Simulation summary

hydroxylated monoclinic HfO₂(1̄11) surface (2.3 terminal OH/nm², 2.3 bridging OH/nm²), surface O atom (bonded to 3 Hf, and to Ta of the adsorbate; 1.1 Å below the adsorbate-free surface's top heavy atom) beside the adsorbed product of the step O-Ta(NMe2)4* + H2O → O-Ta(NMe2)3(OH)* + HNMe2 (earlier: Ta(NMe2)5 binds at O-H and loses NMe2 as HNMe2), coverage 0.76 × 10¹⁴ cm⁻² by r²SCAN ΔSCF on r²SCAN+rVV10 geometries (remark: its lab check passed, but had no case like this; the product may have lower forms) → O 1s core-level binding energy (CLBE, from the surface's pre-adsorption vacuum level, aligned to one measured peak) 535.27 eV, O 1s CLS relative to the substrate component 0.07 eV, initial-state contribution to the O 1s core-level shift relative to the substrate peak 0.16 eV, relaxation contribution to the O 1s chemical shift with respect to the substrate peak -0.09 eV
α-cristobalite SiO2(101) with 4.9 single silanols per nm², etch step (*O)3SiBr + HCl(g) → (*O)2SiBrCl + *OH (HCl breaking the Si-O back bond), 1.63 nm² cell by RPBE//r²SCAN+rVV10 (remark: not checked against measurements) → binding energy of the reactant to the surface (negative if bound) -0.13 eV